Simulation summary

lithium rubidium molybdate (RbLiMoO₄) (space group P6₃)
functional: an optimally tuned hybrid with spin-orbit coupling
calculated electronic band gap: 7.7 eV

TlAuTe (space group P6₃/mmc)
functional: r2SCAN+rVV10
calculated electronic band gap: 0.0 eV

MoCo₃B₂ (space group P6/mmm)
functional: r2SCAN meta-GGA
calculated electronic band gap: 0.0 eV

CsPaTe₃ (space group Pm3̄m)
functional: HSE06 hybrid DFT
calculated electronic band gap: 0.8 eV

Ca2C3 (space group Pnnm)
functional: HSE06 hybrid DFT
calculated electronic band gap: 2.3 eV

Ca₃Au₃Sb₄ (space group I4̄3d)
functional: DFT (PBE)
calculated electronic band gap: 0.0 eV

KLiFe₂O₄ (space group Pc)
functional: r2SCAN meta-GGA
calculated electronic band gap: 2.6 eV

KAgZnO₂ (space group Cmcm)
functional: HSE06 hybrid DFT
calculated electronic band gap: 2.0 eV

NaMnO2 (space group Pmmn)
functional: PBE+U
calculated electronic band gap: 1.8 eV

IrSeI (space group F4̄3m)
functional: HSE06 hybrid DFT
calculated electronic band gap: 2.0 eV

orthorhombic distrontium silicide
functional: HSE06 hybrid DFT
calculated electronic band gap: 0.8 eV

cuprous cyanide (CuCN) (space group P6₃mc)
functional: HSE06 hybrid DFT
calculated electronic band gap: 2.5 eV